Simulation summary

Task: estimate the r2SCAN+rVV10 result for monoclinic RhPt₂Cu₂Ni₃ (C2/m).
Answer: formation energy per atom 0.0 eV/atom